crystal, symmetry, system, method, remark, result
Cd3ZnSSe3, Pm, -, HSE06, -, theoretical largest spacing between adjacent energy levels near the Fermi level 1.606 eV; theoretical energy of the lowest unoccupied state relative to the highest occupied state 1.606 eV
Ca2NbN3, C2/c, "(100) surface, 9.2 Å film", LDA, -, theoretical direct band gap 1.689 eV
FrCsKNbO4, I-4, -, PBEsol, -, effective mass of electrons 0.47 m0
Ru4Co5, #139, -, PBEsol+DMFT, -, highest long-lived on-site d-electron moment in the paramagnetic (PM) phase 0.752 μ_B; maximum instantaneous local moment of a d shell 1.642 μ_B; quasiparticle mass renormalization 1.791
Ca6Zn5Ga, #12, "magnesium-for-zinc substitution (site 2 of 3), sublattice concentration 1/15", PBEsol, -, density of states within about 0.4 eV of the Fermi energy 0.618 states/eV per atom
MgZrO3(10-11) slab, #148, t_film = 8.8 Å, PBEsol, -, VBM depth below vacuum 6.31 eV
Zn4SSe3, #121, "neutral selenium-on-sulfur antisite, 32-atom simulation cell, with respect to the elemental phases", N12, doubtful: it includes the strain energy of another functional's geometry, formation energy 0.20 eV
BaSi2(001) slab, #212, t_film = 11.7 Å, LDA, -, WF 3.22 eV
ZnSi3O7, #9, -, HSE06, -, theoretical largest spacing between adjacent energy levels near the Fermi level 6.265 eV; theoretical energy of the lowest unoccupied state relative to the highest occupied state 6.265 eV
BaSnS3, Pnma, "(001) surface, 21.8 Å film", r2SCAN, -, VBM depth below vacuum 4.96 eV
CsRbHgTe, #216, "neutral tellurium-on-mercury antisite, periodic cell with 32 atoms", r2SCAN+D4, -, net spin magnetisation per cell 2 μ_B; maximum site-projected spin moment 0.794 μ_B
CdHgS2, -, "(100) slab, parent-cubic {110} orientation, with a thickness of about 10 Å", HSE06, -, theoretical direct band gap 1.913 eV
Sb3AsS6, P21/m, "sheet, 2 layers", v2-sregTM, -, electron affinity χ 4.73 eV
La6PtSe3S2, #2, "neutral missing lanthanum atom (next to 2 Pt, 1 S and 3 Se), periodic cell with 36 atoms", BEEF-vdW, -, density of states within about 0.4 eV of the Fermi energy 0.714 states/eV per atom
SrRh2Ga2, #139, "neutral missing gallium atom, periodic cell with 25 atoms", r2SCAN, -, mean outward NN displacement Δr around the defect -0.105 Å; largest host-atom relaxation distance 0.170 Å
BaSrMgPd(11-20) slab, #160, t_film = 11.4 Å, r2SCAN+SOC, -, density of states within about 0.2 eV of the Fermi energy 0.659 states/eV per atom
Ag2ZnIn2S5, #8, -, HSE06, -, theoretical direct band gap 1.285 eV
BaRh2Zn2, #139, -, r2SCAN, -, a-axis length 4.545 Å; c lattice constant 9.906 Å
TiPtAl, #194, "neutral missing titanium atom, periodic cell with 36 atoms", OFR2, -, density of states within about 0.4 eV of the Fermi energy 0.726 states/eV per atom
Sc4ZnN3, P63/mmc, "Fe substituting for Zn, 25% Fe", SOGGA11, doubtful, spin polarization near the Fermi level -11.84 %; net spin magnetisation per cell 1.629 μ_B
CaSb2O4, #12, "nanosheet, 2-layer-thick film", HISS, -, VBM depth below vacuum 5.92 eV
Ga7Al3, C2/m, "(110) surface, 11.5 Å film", PET-OMAD-S (machine-learned potential), -, surface energy per unit area 0.61 J/m²
ScRhCuSi2, I-4m2, -, PBEsol, -, density of states within about 0.4 eV of the Fermi energy 0.574 states/eV per atom
Ti2WNi, Cmmm, -, r2SCAN, "doubtful: the cells may be in different spin or electronic states, so their differences needn't come from the stated change", bulk modulus B 180 GPa
Mg3Pt12Ag, #123, "zinc-for-magnesium substitution (site 1 of 2), sublattice concentration 1/6", r2SCAN, -, density of states within about 0.4 eV of the Fermi energy 0.734 states/eV per atom
Fe2CoSi, #139, -, r2SCAN, doubtful, VRH shear modulus G 34.61 GPa; Young's modulus (Voigt–Reuss–Hill average) 97.55 GPa; ΔH_mix relative to Fe3Si (Fm-3m) and Co3Si (Fm-3m) 72.86 meV/atom; VRH Poisson's ratio 0.409; vL (polycrystal) 5.526 km s⁻¹; polycrystalline shear wave velocity 2.164 km s⁻¹
InSbSe2, R-3m, -, PBEsol, -, C44 40.97 GPa; VRH Poisson's ratio 0.291; vL (polycrystal) 3.490 km s⁻¹; polycrystalline shear wave velocity 1.893 km s⁻¹; Debye temperature (elastic) 212.1 K
La2MoO6, #142, "ruthenium-for-molybdenum substitution, sublattice concentration 1/4", WC, -, net spin magnetisation per cell 2 μ_B; maximum site-projected spin moment 1.020 μ_B
hexagonal close-packed Ti(10-11) slab, -, t_film = 11.0 Å, r2SCAN, -, mean nearest-neighbor separation 2.821 Å; slab thickness between the outermost nuclei 9.103 Å; minimum interatomic distance 2.802 Å
MgHfAs2, R3m, "(11-20) surface, 9.5 Å film", PBEsol, -, density of states within about 0.2 eV of the Fermi energy 0.239 states/eV per atom
Hf3Pt2Se10, C2/m, -, HSE06+D3, -, a-axis length 14.17 Å; lattice parameter b 3.714 Å; c lattice constant 13.93 Å; density ρ 7.775 g/cm³; mean nearest-neighbor separation 2.573 Å; β (conventional cell) 90.20 deg
Sc6N5, #12, -, PBEsol, -, density of states within about 0.4 eV of the Fermi energy 0.243 states/eV per atom; VRH shear modulus G 136.0 GPa; Young's modulus (Voigt–Reuss–Hill average) 324.1 GPa; VRH Poisson's ratio 0.191; vL (polycrystal) 9.238 km s⁻¹; polycrystalline shear wave velocity 5.707 km s⁻¹